First-principles data

## Ag2TcBr6 (R-3)
HSE03 results
calculated band gap: 0.00 eV

## 1T-VS2 (P-3m1)
LDA+SOC results
calculated band gap: 0.00 eV

## CsRbOsO4 (I-4), (100) surface, 13.2 Å film
HSE06 results
calculated band gap: 2.40 eV

## CaThBr6 (Pmma), 2D form, 1 monolayer
rVV10 results
remark: doubtful: a label or description may not fit the structure that was computed
calculated band gap: 2.12 eV

## AgAlSTe (I212121)
HSE06 results
calculated band gap: 2.01 eV

## HfZr2SnO8 (P-42m)
SCAN results
calculated band gap: 4.49 eV

## Nb8Mn(100) (I4/mmm), t_film = 9.7 Å
r2SCAN results
calculated band gap: 0.00 eV

## TiTa2Ge3Si3(001) (C2), t_film = 6.7 Å
r2SCAN+rVV10 results
calculated band gap: 0.00 eV

## Y2Nb2C3 (C2/m)
HSE06 results
calculated band gap: 0.00 eV

## MgPtIn, slab cut parallel to the (100) plane, ca. 14 Å thick, outermost indium exchanged for tin
HSE06 results
calculated band gap: 0.00 eV

## CoPt2Al4(10-11) (R-3m), t_film = 10.7 Å
HSE06 results
calculated band gap: 0.00 eV

## In2Au2Sn (P21/m)
LDA results
calculated band gap: 0.00 eV

## WTi2SiC4(11-20) (P3m1), t_film = 4.8 Å
SOGGA results
calculated band gap: 0.32 eV

## IrRh2Pt (R-3m)
LDA results
calculated band gap: 0.00 eV

## NaSbS2, slab cut parallel to the (001) plane, ~11 Å thick
r2SCAN results
calculated band gap: 0.59 eV

## CsAcTe2(11-20) (R-3m), t_film = 9.7 Å
MS-PBEl results
calculated band gap: 2.21 eV

## KBiSTe(11-20) (R3m), t_film = 6.4 Å
HSE06 results
calculated band gap: 1.66 eV

## PdCuAl2(110) (Fm-3m), t_film = 12.7 Å
r2SCAN+SOC results
calculated band gap: 0.00 eV

## YScTe (P4/nmm), (100) surface, 6.3 Å film
HSE06 results
calculated band gap: 0.00 eV

## SrAuBi(110) (F-43m), t_film = 7.5 Å
PBEsol results
calculated band gap: 0.37 eV

## Sr2CoTcO6(100) (I4/m), t_film = 8.2 Å
N12 results
remark: not the ground state
calculated band gap: 0.00 eV

## Nb6MoCr(100) (I4/mmm), t_film = 4.5 Å
optPBE-vdW results
calculated band gap: 0.00 eV

## SrRhAs(001) (P213), t_film = 6.5 Å
PBEsol results
calculated band gap: 0.00 eV

## InAl4GaTe3Se3 (Cm)
HSE06+D3(BJ) results
calculated band gap: 2.03 eV

## Y3Sn7(100) (Cmmm), t_film = 4.4 Å
r2SCAN results
calculated band gap: 0.00 eV

## Cd2HgZn2S5(010) (Cm), t_film = 7.9 Å
HSE06 results
calculated band gap: 2.60 eV

## AgBi2S3Cl (P21/m), (010) surface, 4.0 Å film
HSE06@PBE results
calculated band gap: 2.49 eV

## Ta2Nb2Cr3 (P3m1)
HSE06 results
calculated band gap: 0.00 eV

## AuAg5Zn6(010) (Cmmm), t_film = 19.7 Å
r2SCAN+D3(BJ) results
calculated band gap: 0.00 eV

## Rh3BSn(101) (P4/mbm), t_film = 10.2 Å
HSE06 results
calculated band gap: 0.00 eV

## Zr3Mn2Zn (P4/mmm)
r2SCAN-L results
calculated band gap: 0.00 eV

## RbK3Na2As2(11-20) (P3m1), t_film = 5.3 Å
HSE06 results
calculated band gap: 0.58 eV